HSE06 gives O vacancy near the amorphous ZrO2/amorphous Al2O3 interface (at a depth of 3.2 Å in amorphous ZrO2 from interface 1, 3-fold coordinated by Zr) (remark: one site in one model; this method missed its lab check) an isotropic Zr-91 hyperfine coupling constant of the atom with the largest spin density, charge state +1 of -48.1 MHz.